Simulation summary

| formula | symmetry | system | theory | remark | result |
|---|---|---|---|---|---|
| amorphous SiO2 with 4.1 OH groups/nm² | - | I atom (in HfI2; bonded to Hf; one of 2 alike) of the adsorbed product of the step O-H* + O-HfI3* → (O)2HfI2* + HI (earlier: HfI4 binds at O-H and loses I as HI), coverage 0.69 × 10¹⁴ cm⁻² | r²SCAN ΔSCF on r²SCAN+rVV10 geometries | its lab check passed, but had no case like this; one small patch, and a learned potential made the glass; the surface is metastable, as it has a lower form; the product may have lower forms | I 3d5/2 BE (vs. E_vac of the adsorbate-free surface, one-point calibration to experiment) 625.83 eV |
| gas-phase reaction SnCl3(NiPr2) → SnHCl3 + iPrN=CMe2 | - | - | ωB97M(2)//PBE0-D3(BJ) | not checked against measurements | reaction enthalpy at 298 K 82.2 kJ/mol |
| gaseous LaCl3 | - | name: lanthanum trichloride | binary-encounter-Bethe (BEB) theory on Hartree-Fock orbitals with an ωB97M-V threshold | not checked against measurements; Hartree-Fock's electronic state may differ from DFT's | electron-impact ionisation rate coefficient for Maxwellian electrons at kT = 2 eV 2.9e-16 m³/s; electron-impact ionisation rate coefficient for Maxwellian electrons at kT = 3 eV 2.8e-15 m³/s; electron-impact ionisation rate coefficient for Maxwellian electrons at kT = 5 eV 2e-14 m³/s; electron-impact ionisation rate coefficient for Maxwellian electrons at kT = 10 eV 1e-13 m³/s |
| isolated neutral Mn–Pb atom pair | - | lowest-lying state found, measured from the free-atom dissociation limit | scalar-relativistic PBE0 | not checked against measurements; lacks spin-orbit coupling, which matters here | V(r = 1 Å) 191.5 eV; V(r = 1.1 Å) 126.7 eV; V(r = 1.2 Å) 84.83 eV; V(r = 1.3 Å) 56.74 eV; V(r = 1.4 Å) 37.73 eV; V(r = 1.5 Å) 24.96 eV |
| bare Co(0001) | - | tricarbonyl(trimethylenemethane)ruthenium adsorbed, 0.84 nm² cell | transition-state theory on optB88-vdW//r²SCAN+rVV10 | not checked against measurements; the adsorbed molecule has a nearly broken bond | Arrhenius E_des for intact molecular desorption at 250 °C 2.58 eV; log10[k_des,mol (s⁻¹)] at 150 °C -12.2; log10[k_des,mol (s⁻¹)] at 250 °C -6.3; log10[k_des,mol (s⁻¹)] at 350 °C -2.3; log10[k_des,mol (s⁻¹)] at 450 °C 0.5 |
| cubic Al | Fm-3m, no. 225 | H(i), most favorable position, H 4-fold coordinated by Al | r²SCAN | - | nearest H–Al separation 1.85 Å; distance between the H atom and the closest Al site of the perfect lattice 1.73 Å |
| rock-salt TiC | Fm-3m | Cl on C's site | RPBE | not checked against measurements | trace of the relaxation volume tensor 11.1 Å³; biaxial strain coefficient of the formation energy, (001) plane, tensile strain positive -248 meV/%; ∂E_form/∂ε for [100] uniaxial loading with free lateral relaxation, tensile strain positive -100 meV/% |
| IrAl | Pm-3m | (100) surface, outer planes as cut: Al/Ir/Al/Ir at depths of 0.0/1.5/3.0/4.5 Å | RPBE//rev-vdW-DF2 | not checked against measurements | WF 4.21 eV |
| F at the Ir/TiN coincidence phase boundary with (111) planes facing each other and N-terminated TiN | - | 1 solute per 1.02 nm², 16:13 surface unit cell match, twist angle 13.9°, TiN strain 0.8% and 0.8% | PBEsol | not checked against measurements; an idealized interface, with no sites tried inside the TiN | ΔE_seg for the most stable segregation site, bulk Ir substitutional reference (negative = attractive) -3.24 eV |
| Al2O3 | - | recoiling O atom, corundum structure, bonded to 4 Al, 190-atom cell at 0 K, kicked along [-0.77 -0.23 1 0.05], 53° from pointing at a bonded neighbour, on a line that passes 0.6 Å from the O atom 2.5 Å ahead | r²SCAN molecular dynamics | - | greatest distance of the primary recoil atom from its original site for an initial kinetic energy of 11.9 eV 1.24 Å; greatest distance of the primary recoil atom from its original site for an initial kinetic energy of 14.3 eV 1.38 Å; greatest distance of the primary recoil atom from its original site for an initial kinetic energy of 17.2 eV 1.56 Å; greatest distance of the primary recoil atom from its original site for an initial kinetic energy of 20.6 eV 1.83 Å; greatest distance of the primary recoil atom from its original site for an initial kinetic energy of 22.6 eV 2.09 Å; greatest distance of the primary recoil atom from its original site for an initial kinetic energy of 24.8 eV 3.09 Å |
| bare TiN(100) | - | reaction RuO4 → RuO4* (between the inhibitors) at a full inhibitor layer of acetylacetone (enol) (bound by Hacac → C5H7O2* + ½ H2; 3.4 per nm²), 1.78 nm² cell | optB88-vdW//r²SCAN+rVV10 | not checked against measurements; its electronic state is in doubt; the adsorbed precursor is ionized, so this holds only at about one per cell; the top may be a constrained point on the way into the layer | reaction barrier from the adsorbed state 1.02 eV |
| gaseous Ru(EtCp)Me(CO)2 | - | name: dicarbonyl(ethylcyclopentadienyl)(methyl)ruthenium | B2GP-PLYP-D3(BJ)//ωB97X-D3(BJ) | not checked against measurements; an electronic state is unsure | vertical ionisation energy (VIE) 8.29 eV |
| Mo(110), with half a layer of O in threefold hollows (2×1) | - | C atom (in C4H9S; bonded to 3 H and C) of reacted BuSH (split into C4H9S (on Mo) and H (on Mo)), coverage 0.89 per nm² | RPBE ΔSCF on r²SCAN+rVV10 geometries | its lab check passed, but had no case like this; other products may be lower; the hole is probably overscreened in this small cell | binding energy of the C 1s photoemission line (zero at the Fermi level, calibrated using one measured line) 284.82 eV |
| Nb-substituted 2H-WS2 (P63/mmc, 3.12% of W replaced, N_Nb = 5.7×10²⁰ cm⁻³) | - | bulk layered host at its undoped r2SCAN+rVV10 lattice constants, regularly spaced neutral dopants, without spin-orbit effects | TASK on r²SCAN+rVV10 geometries | not checked against measurements | hole Fermi energy measured down from the top of the valence band 0.339 eV; E_CBM − EF 1.668 eV |
| OsAl | Pm-3m | - | HSE06 | not checked against measurements | ρ₀ × λ, isotropic constant electron mean free path 5.62 ×10⁻¹⁶ Ω m² |
| amorphous In-Ga-Zn oxide (In:Ga:Zn = 2:1:2) | - | O atom (bonded to 4 In; 3.62 Å from the defect) at interstitial H (charge -1; as H on metal; nearest metals Zn at 1.8 Å, In at 1.8 Å, Zn at 3.0 Å, Ga at 3.0 Å and In at 3.0 Å) | r²SCAN | not checked against measurements; a learned potential made the glass; usually not the lowest form at this charge; includes a lasting rearrangement of the glass; without the cell's charged background, about 0.2 eV higher per unit of positive charge; with the core hole its sign may differ | initial-state O 1s core-level binding energy shift relative to the O average in the defect-free film -0.01 eV; initial-state O 1s core-level binding energy shift relative to the same atom in the defect-free structure -0.03 eV |
| dipolar dissociation (DD) channel e⁻ + IrH2F → F⁻ + [IrH2]⁺ + e⁻ (gas phase) | - | - | PBE0-D3(BJ)//ωB97X-D3(BJ) | not checked against measurements | thermochemical onset at 0 K 9.48 eV |
| H–Si(110) (every top-layer Si singly H-terminated) | - | methylsilane adsorbed, 1.25 nm² slab cell, gas phase at 10 Pa | transition-state theory on optB88-vdW//r²SCAN+rVV10 | not checked against measurements | log10(equilibrium coverage) of the molecularly adsorbed species at 250 °C, as a fraction of sites and with reactions neglected -8.2 |
| first TS in the Si-N bond-breaking reaction of OH⁻(aq) with the SiCN model cluster Si(NH2)3-N(CH3)SiH3 | - | 3 further explicit waters, etchant at 1 mol/L, associative path; at this point: Si-O forms | ωB97M-V/SMD//B3LYP-D4 | - | Wiberg bond index of the Si–N bond to the leaving group 0.68; IAO charge on the central Si atom 1.70 e; charge of the departing N atom in the intrinsic atomic orbital basis -1.01 e; Wiberg index for the partially formed Si-O bond 0.17 |
| bare AlN(10-10) | - | surface Al atom (bonded to 3 N, and to Ru of the adsorbate; 0.2 Å below the adsorbate-free surface's top heavy atom; one of 2 alike) beside intact adsorbed RuCp2, coverage 1.08 per nm² | r²SCAN+rVV10 | partly dissociated, with a bond stretched by over 18% | shortest Al–N bond length 1.81 Å; longest Al-N bond distance 1.84 Å; length of the Al-Ru bond to the adsorbed species 2.66 Å |
| 4H-SiC | P63mc | O on C's site, 4H polytype, charge 0, on the C site with 4 Si at 1.89 Å | r²SCAN | - | average partial charge from Bader analysis of 2 silicon atoms 1.7 Å away from the defect center 2.84 e; average partial charge from Bader analysis of 2 silicon atoms 2.4 Å away from the defect center 2.07 e; average partial charge from Bader analysis of 4 carbon atoms 2.7 Å away from the defect center -2.75 e; QTAIM charge of a single C atom 3.0 Å away from the defect centre -2.66 e; average partial charge from Bader analysis of 2 silicon atoms 3.0 Å away from the defect center 2.74 e; average partial charge from Bader analysis of 3 carbon atoms 3.1 Å away from the defect center -2.69 e |
| MgAl2O4 spinel | Fd-3m, no. 227 | B(i) | HSE06 | a lower state may be missing; a charge may not be stable; this method missed its lab check | lowest stable charge state q -3 e |
| reaction Ru(dmbd)(CO)3* → Ru(dmbd)(CO)2* + CO* on Ru(0001) | - | dmbd: 2,3-dimethylbutadiene | harmonic transition-state theory on r²SCAN+rVV10//rev-vdW-DF2 | the same calculation in rev-vdW-DF2 missed its lab check on barriers; a ligand is bound by another atom than usual | log10(kf/s⁻¹) at 200 °C 10.5; log10(kf/s⁻¹) at 300 °C 10.9; log10(kf/s⁻¹) at 400 °C 11.2 |
| MeOH adsorbed on Ir(111), with a quarter layer of O in fcc hollows (2×2) | - | coverage 0.98 × 10¹⁴ cm⁻², molecular state | vdW-DF2 | not checked against measurements | binding energy to the surface (negative if bound) -0.66 eV |